DFT results

| Compound | Space group | System | Functional | Remark | Result |
|---|---|---|---|---|---|
| MgBaH4 | Cmcm, no. 63 | - | r²SCAN | - | volume 13.5 Å³/atom |
| Ru4MnV5 | P4/mmm, no. 123 | - | r2SCAN+rVV10 | - | density of states within about 0.2 eV of the Fermi level 1.263 states/eV per atom |
| PbFrCO3F | P-6m2, no. 187 | (11-20) surface plane, 13.5 Å film | HSE06 | doubtful: the cells may differ in a second way, such as a distortion that only some of them made, so their differences needn't come from the stated change | computed smallest direct gap 4.651 eV |
| TaZrAlO6 | P42nm, no. 102 | (100) surface plane, 4.7 Å film | r²SCAN | - | computed band gap 4.16 eV |
| Au3YCa2 | Cmmm, no. 65 | - | LDA | - | volume 21.5 Å³/atom |
| Sn3Co2RuSc3 | P-62m, no. 189 | In_Sn, 1 in 9 | PBEsol | - | substitution energy 0.71 eV |
| AlZr6O | R-3, no. 148 | neutral V_O, 32-atom cell | r²SCAN | - | mean outward shift of the defect site's first shell of neighbours -0.032 Å; largest shift of a host atom 0.041 Å |
| Sc2BaO4 | I41/amd, no. 141 | Cl_O, 1 in 16 | r²SCAN | - | net spin moment of the cell 1 μB; largest spin moment on one atom 0.178 μB |
| Ga6N5Sb | Pm | neutral N-on-Ga antisite (site 1 of 6), 24-atom cell | PBEsol | - | density of states within about 0.4 eV of the Fermi level 0.148 states/eV per atom |
| Sc4Rh2CoZn | R-3m | Cu substituting for Rh, 1 in 8 | r²SCAN | - | lattice constant a 4.540 Å; lattice constant c 22.38 Å; mean distance from the doped site to its 14 nearest neighbours 2.979 Å; change in volume per atom 0.193 % |
| CrLaS3 | Pnma, no. 62 | (001) surface plane, 13.0 Å film | HSE06 | - | net magnetic moment 0.60 μB/atom |
| In4NP3 | Amm2, no. 38 | Ru_In (next to 4 P), 1 in 16 | HSE06 | doubtful: it includes the strain energy of another functional's geometry | substitution energy 0.36 eV |